Computed values

Q: What does r2SCAN give for rhombohedral Pb₂P₂Se₆ in R3̄?
A: The net moment is 0.0 μB/atom.

Task: estimate the r2SCAN result for tetragonal BaGa₂Al₂(001) in I4/mmm.
Answer: surface energy 0.9 J/m2

Q: What does TASK give for trigonal GaAlGeSiAs₂ in P3m1?
A: The calculated excess of the least direct gap over the band gap in TASK is 0.29 eV.

Task: estimate the r2SCAN+rVV10 result for rhombohedral KZn₄As₃ in R3̄m.
Answer: volume 21 Å³/atom

Q: What does r2SCAN give for hexagonal SiB₂ in P6/mmm?
A: The density is 3.08 g/cm³, the energy above competing phases is 686 meV/atom, the cohesive energy is 5.04 eV/atom and the states at Fermi level is 0.17 per eV per atom.

Task: estimate the r2SCAN result for rhombohedral Sr₄RuO₆ in R3̄c.
Answer: largest atomic moment 1.17 μB, magnetisation 0.00 T and lead of parallel spins over the best other order -7 meV per magnetic atom

Q: What does r2SCAN give for cubic HfCoAs in F4̄3m?
A: The density is 10.81 g/cm³, the energy above competing phases is -50 meV/atom and the cohesive energy is 5.47 eV/atom.

Q: What does r2SCAN give for tetragonal ThNi₂Si₂(103) in I4/mmm (NM calculation)?
A: The work function is 3.9 eV.

Q: What does anisotropic Eliashberg theory in r2SCAN give for orthorhombic Sr₄CdSi₇ in Fmm2?
A: The superconducting temperature by anisotropic Eliashberg theory in r2SCAN, with any correction for spin-orbit coupling is 6.6 K.

Q: What does HSE06 give for triclinic Ca₂Hf₅O₁₂ in P1̄?
A: The net moment is 0.0 μB/atom.

Q: What does r2SCAN give for tetragonal In₁₁S₁₆ in P4̄m2?
A: The volume is 24 Å³/atom.

Task: estimate the r2SCAN result for hexagonal Pt₂Te in P6₃/mmc.
Answer: bulk modulus 162 GPa